* trigonal VPbCaCl₆ [P-31c]: r2SCAN+U+rVV10 enthalpy of formation -1.88 eV per atom
* tetragonal In₃Pd₁₂Ge [P4/mmm]: r²SCAN lightness (L*) 85, redness (a*) 0.00, b* 4, C*ab 4
* kesterite-type ZnCu₂GeSe₄: r²SCAN modulus of rigidity (G) 30.7 GPa, tensile modulus 80.0 GPa, Poisson ratio 0.30, density ρ 5.54 g cm⁻³, K 67.9 GPa, universal anisotropy factor AU 0.79; vs expt.: ZnCu2GeSe4 (tetragonal): density = 5.5 g/cm³
* monoclinic V₃CrO₈ [Cm]: HSE magnitude of the largest Cr magnetic moment within atomic spheres 2.36 Bohr magnetons, magnitude of the largest V magnetic moment within atomic spheres 0.73 Bohr magnetons, magnitude of the largest O magnetic moment within atomic spheres 0.10 Bohr magnetons
* CsPuGeSe3 [P21/m]: r2SCAN+rVV10 enthalpy of formation -1.29 eV per atom
* La2Fe2B2C [C2/m]: r²SCAN bare plasma frequency ωpl 1.79 eV, Fermi velocity vF (rms) 1.95 ×10⁵ m/s, ρ0 × λ 34.3 ×10⁻¹⁶ Ω m², minimum plasma frequency 1.05 eV, highest plasma frequency ωp in any direction 2.62 eV, resistivity scaling figure of merit ρλ for the best axis 17.5 ×10⁻¹⁶ Ω m²
* tetragonal GaRu₄Ta₃ [P4/mmm]: r²SCAN distance between the nearest ruthenium and gallium atoms 2.67 Å, distance between the nearest tantalum and ruthenium atoms 2.67 Å
* hexagonal PdSrGe [P-6m2]: r²SCAN distance between the nearest palladium and germanium atoms 2.48 Å, distance between the nearest strontium and palladium atoms 3.36 Å